Computed values

We ran PBEsol+DMFT on Sb incorporated on the Al sublattice (Sb(Al)) in B2 RuAl (25% Sb doping) and found that its largest long-lived d-shell local moment in the paramagnetic state is 0.061 μB and its maximum short-time (τ = 0) d-shell moment is 1.380 μB.

When cesium sodium vanadium oxide (Cs₂NaVO₄) [P2₁/m, monoclinic] is calculated with HSE03+SOC, the calculated direct band gap is 5.396 eV.

When the (11-20) facet of Hg₂Zn₂SeTe₃ [P3m1, trigonal] (8.7 Å thick film) is calculated with EV93, the electron affinity (EA) is 3.63 eV.

When the (110) facet of intermetallic MgRh₅Zn₄ [P4/mmm, tetragonal] (8.5 Å thick film) is calculated with HISS (remark: doubtful: it includes the strain energy of another functional's geometry), the surface energy σ is 1.83 J/m².

We ran PET-OMat-S (machine-learned potential) on a neutral vacancy on the Ba sublattice (V(Ba)) (13-fold site) in barium aluminum germanide (Ba₇Al₄Ge₉) [Fmm2, orthorhombic] (40-atom supercell, referenced to the pure elements) and found that its E_form is 2.00 eV.

We ran DFT-r2SCAN on intermetallic NbMo [Pm-3m, cubic] and found that its E_f is -0.14 eV atom⁻¹.

We ran vdW-DF-cx on a neutral I interstitial (Iᵢ) in ruthenium iodide (RuI₃) [P6₃/mcm, hexagonal] (supercell of 24 atoms, under iodine-rich conditions) (remark: doubtful: it includes the strain energy of another functional's geometry) and found that its E_form is 0.98 eV.

We ran DFT-PBEsol on NbIrCo [P63/mmc] and found that its mean atomic volume is 13.6 Å³ per atom.

We ran MACE-MPA-0 (machine-learned potential) on the (110) facet of intermetallic Co₂PtNiAl₂ [P4mm, tetragonal] (7.9 Å thick film) and found that its surface energy σ is 1.86 J/m².

When Al₆S₂OSe₆ [Imm2, orthorhombic] is calculated with DFT-PBEsol, the effective mass of electrons is 0.26 mₑ.

We ran PBEsol+DMFT on neutral antisite Ni on the Co sublattice (Ni(Co)) in intermetallic CoPd₂Ni₂ [I4/mmm, tetragonal] (25-atom supercell) and found that its largest long-lived d-shell local moment in the paramagnetic state is 1.845 μB and its maximum short-time (τ = 0) d-shell moment is 1.973 μB.

We ran HISS on a neutral vacancy on the Pt sublattice (V(Pt)) (site 3 of 4) in strontium platinum zinc antimonide (SrPt₄ZnSb) [P-1, triclinic] (42-atom supercell) and found that its near-Fermi-level density of states (DOS, window half-width ≈ 0.4 eV) is 0.259 states/eV per atom.